Computed values

Calculations on AgAl₂S₄ [P4̄2m, no. 111] with HSE06 yield a bulk modulus of 42 GPa. Calculations on Cs2GeClBr3 [Immm] (-3% biaxial strain in the (001) plane) with r2SCAN yield a volume of 36 Å³/atom.